Crystal & Space group & System & Functional & Remark & Result \\
\hline
Ti6Pt7Al16 & Fm-3m & substitutional hafnium on the titanium site, site fraction 1/6 & WC & - & density of states within about 0.4 eV of the Fermi energy 0.322 states/eV per atom \\
delafossite CuInO2 & R-3m & Pd substituting for Cu, 1 in 7 & PBEsol & doubtful: the moment doesn't fit the electron count, so bands are partly filled on this k-mesh & cell spin magnetic moment 0.778 μ_B; maximum atom-resolved spin moment 0.338 μ_B \\
Ti2Pt & I4/mmm & - & r2SCAN & - & cell length a 3.145 Å; lattice parameter c 9.619 Å \\
NbCoP & Pnma & - & MS-PBEl & - & density of states within about 0.4 eV of the Fermi energy 0.689 states/eV per atom \\
SrAu4As2 & P4_2/mnm & neutral arsenic monovacancy, supercell size: 28 atoms & HSE06 & - & density of states within about 0.4 eV of the Fermi energy 0.211 states/eV per atom \\
KAg2 & P6_3/mmc & substitutional rubidium on the potassium site, site fraction 1/12 & r²SCAN+D3(BJ)-ATM+SOC & - & density of states within about 0.4 eV of the Fermi energy 0.291 states/eV per atom \\
HfNbN2 & P-6m2 & substitutional phosphorus on the nitrogen site (next to 3 Hf and 3 Nb), site fraction 1/24 & PBEsol & - & density of states within about 0.4 eV of the Fermi energy 0.307 states/eV per atom \\
ZrTiAs2 & P63mc & (11-20) surface, 9.2 Å film & r2SCAN & - & density of states within about 0.2 eV of the Fermi energy 0.624 states/eV per atom \\
Li2NiO6I & R3 & neutral lithium monovacancy (6-fold site), supercell size: 40 atoms, reference: pure elements & HSE06 & doubtful: it includes the strain energy of another functional's geometry & formation enthalpy 4.46 eV \\
Nb3Al2(100) surface & P4/mbm & 7.0 Å thick film & HSE12s & doubtful: it includes the strain energy of another functional's geometry & E_surf 2.78 J m-2 \\
Ga3NPAs(100) surface & Imm2 & 7.4 Å thick film & r2SCAN & - & electron affinity χ 4.64 eV \\
ordered MgIn0.5Al1.5O4 & C2/m & substitutional cobalt on the aluminum site (4-fold site), site fraction 1/6 & HSE06 & doubtful & calculated largest E_g near the Fermi energy 2.815 eV \\
BaPbTiNbO6 & I4/mmm & - & r2SCAN & - & density of states within about 0.4 eV of the Fermi energy 0.239 states/eV per atom; formation energy referenced to the P4/mmm phases of Pb2TiNbO6 and Ba2TiNbO6 -1.182 meV atom⁻¹ \\
LiLa2FeO6 & R-3 & substitutional radium on the lanthanum site, site fraction 1/8 & PBEsol & not the ground state & cell spin magnetic moment 13 μ_B; maximum atom-resolved spin moment 2.204 μ_B \\
Mg2ScZn & P4mm & neutral Zn-on-Mg antisite (12-fold site), 32-atom cell & HSE06 & - & density of states within about 0.4 eV of the Fermi energy 0.480 states/eV per atom \\
Sc4In2AlN7 & Imm2 & neutral aluminum antisite on the indium site (site 1 of 2), supercell size: 28 atoms, reference: pure elements & r²SCAN+D3(BJ)-ATM+SOC & - & formation enthalpy -2.70 eV \\
Ba3Sr3Ca & P63/m & (0001) surface, 3.4 Å film & vdW-DF-cx & doubtful & work function 0.52 eV \\
CaZnIn(10-10) surface & P-62m & 6.3 Å thick film & MACE-MPA-0 (machine-learned potential) & - & E_surf 0.74 J m-2 \\
SnGe2STe2 & P3m1 & neutral sulfur monovacancy, supercell size: 24 atoms, reference: pure elements & LDA & doubtful: it includes the strain energy of another functional's geometry & formation enthalpy 2.94 eV \\
SiO2 & Im-3m & neutral oxygen monovacancy (site 1 of 2), silicon-rich, 24 atoms/cell & rSCAN & - & formation enthalpy 1.86 eV \\
Y2Co2Zn(100) surface & Immm & 8.1 Å thick film & N12 & doubtful: it includes the strain energy of another functional's geometry & E_surf 1.53 J m-2 \\
ordered Mg0.75Cd0.125Zn0.125O & Cmmm & substitutional antimony on the magnesium site (site 2 of 2), site fraction 1/12 & HSE06 & - & calculated largest E_g near the Fermi energy 1.676 eV; calculated energy of the lowest unoccupied state relative to the highest occupied state 0.000 eV \\
SrCoSeO6 & P312 & (11-20) surface, 4.9 Å film & HISS & doubtful: this k-mesh is coarse for a metal & valence band maximum below the vacuum level 8.76 eV \\
InGa2Al3P6 & P-4m2 & neutral gallium self-interstitial, supercell size: 24 atoms, reference: pure elements & LDA & doubtful: it includes the strain energy of another functional's geometry & formation enthalpy 2.79 eV \\
ZnCd3Hg2S4Se2 & P1 & - & PBEsol+D3 & doubtful: it includes the strain energy of another functional's geometry & formation energy referenced to the P1 phases of Cd3Hg3S4Se2 and Zn3Cd3S4Se2 -7.350 meV atom⁻¹ \\
ordered Cd0.8Hg0.2S0.6Te0.4(010) surface & Cm & 8.6 Å thick film & HSE06 & - & electron affinity χ 3.88 eV \\
KRhF6(11-20) surface & R-3m & 3.8 Å thick film & BLYP & - & work function 7.28 eV \\
Ta4AlC3 MAX phase & - & substitutional gold on the tantalum site (6-fold site), Au doping level: 3.12% & r²SCAN-L & - & density of states within about 0.4 eV of the Fermi energy 0.294 states/eV per atom \\
HfVBr6 & P-31m & substitutional sulfur on the bromine site, site fraction 1/18 & rev-vdW-DF2 & - & calculated energy of the lowest unoccupied state relative to the highest occupied state 0.052 eV \\
MnPd7 & Fm-3m & - & r2SCAN & not the ground state & density of states within about 0.4 eV of the Fermi energy 0.928 states/eV per atom; spin polarisation near the Fermi level -32.26 %; maximum atom-resolved spin moment 4.372 μ_B \\
ScZr4Cu(110) surface & P4/mmm & 4.5 Å thick film & r2SCAN & - & density of states within about 0.2 eV of the Fermi energy 1.355 states/eV per atom \\
Ca2Pd3Sb2 & C2/m & - & r²SCAN+SOC & - & density of states within about 0.2 eV of the Fermi energy 0.403 states/eV per atom \\